DFT results

Crystal	Symmetry	System	Method	Remark	Formation energy [eV/atom]	experiment
AlCdC2Ni6	P4/mmm, tetragonal	periodic 2/2 multilayer	PBEsol	-	-0.2	-
CuInO2	P3m1, trigonal	-	PBE+D3(BJ)	doubtful: it includes the strain energy of another functional's geometry	-0.9	-
TaNbMo2As4	Pm	1 + 1 superlattice	PBEsol	doubtful: it includes the strain energy of another functional's geometry	-0.4	-
PdCl2	R-3m, rhombohedral	-	rev-vdW-DF2	-	-0.4	PdCl2 (phase not stated): formation enthalpy = -45.4 kcal/mol, or -0.656 eV/atom (298 K)
ZrSi2CGe2	Imm2, orthorhombic	-	TPSS	doubtful: it includes the strain energy of another functional's geometry	0.1	-
Zn2C2Co3Ni3	R-3m, rhombohedral	periodic 2/2 multilayer	PBE	-	-0.1	-
CdZnSSe	P3m1	-	SCAN	doubtful: it includes the strain energy of another functional's geometry	-0.8	-
LaYSc2O6	P-3m1, trigonal	periodic 1/1 multilayer	PW91	doubtful: it includes the strain energy of another functional's geometry	-3.6	-
FeCoSb2PS	Pm, monoclinic	periodic 1/1 multilayer	TPSS	doubtful: it includes the strain energy of another functional's geometry	-0.3	-
HfGeSi	F222	-	LAK	doubtful: it includes the strain energy of another functional's geometry	-0.3	-
Ge2Sb2S5	-	2D form	LDA	doubtful: it includes the strain energy of another functional's geometry	-0.4	-
NbWAl10	P321, trigonal	periodic 2/2 multilayer	WC	doubtful: it includes the strain energy of another functional's geometry	-0.2	-
Nb2TiMoN4	P-3m1, trigonal	periodic 2/2 multilayer	MACE-MPA-0 (machine-learned potential)	-	-1.0	-
Co2Ni2SiGe3	Pm, monoclinic	periodic 1/1 multilayer	LDA	doubtful: it includes the strain energy of another functional's geometry	-0.4	-
Ag4CoCuSn2	Pm, monoclinic	periodic 1/1 multilayer	PET-OMat-S (machine-learned potential)	-	0.1	-
ZrTi2VSi2Ge2	Pmm2	1 + 1 superlattice	r2SCAN+rVV10	doubtful: it includes the strain energy of another functional's geometry	-0.4	-
TiVMo2N4	P-6m2, hexagonal	periodic 1/1 multilayer	revTPSS	doubtful: it includes the strain energy of another functional's geometry	-1.0	-
Bi2ScAlO6	R3m, rhombohedral	periodic 2/2 multilayer	MACE-MPA-0+D3(BJ) (machine-learned potential)	-	-2.4	-
HfTiCN	P-6m2, hexagonal	periodic 4/4 multilayer	LDA	-	-1.4	-
HfSnGeSiO8	Cmm2, orthorhombic	periodic 1/1 multilayer	PBEsol	-	-2.4	-
Sn2SiGe	P2/c, monoclinic	periodic 2/2 multilayer	r²SCAN	-	0.2	-
FeW	Pm-3m, cubic	periodic 1/1 multilayer	MS2	-	0.1	-
GeSSe	-	2D form	r2SCAN+D3(BJ)	doubtful: it includes the strain energy of another functional's geometry	-0.2	-
CoNiCu	Imm2, orthorhombic	-	PBEsol	-	0.1	-